Calculated properties

Within PBEsol on HSE06 geometries, vanadium replacing Ga in zinc-blende GaAs [F-43m, cubic] (charge -1, spin 3/2, about C3v symmetry, nucleus: As with 4 Ga at 2.44 to 2.45 Å, 6.31 Å from the atom with the most spin, mean of 3 alike) (remark: rough, as it's sensitive to the k-mesh) is found to have an eQV_zz/h at the ⁷⁵As nucleus of -10.2 MHz.